compound & space group & case & functional & remark & net spin magnetization integrated over the cell [μ_B] & maximum local spin moment [μ_B] \\
\hline
cubic BaZrO3 & Pm-3m & Co substituting for Zr, 1 in 8 & DFT (PBEsol) & doubtful & 1 & 0.751 \\
zinc-blende GaSb & F-43m & Na substituting for Ga, 1 in 16 & r²SCAN+D3(BJ) & doubtful: the moment doesn't fit the electron count, so bands are partly filled on this k-mesh & 0.889 & 0.070 \\
Zn4Mg3S2Se5 & R3m & neutral zinc vacancy defect (site 1 of 4), 42 atoms per supercell & r2SCAN meta-GGA & doubtful: the moment doesn't fit the electron count, so bands are partly filled on this k-mesh & 1.75 & 0.304 \\
scheelite-type WBaO4 & I4_1/a & neutral interstitial fluorine, 24 atoms per supercell & r²SCAN+rVV10 & - & 1 & 0.581 \\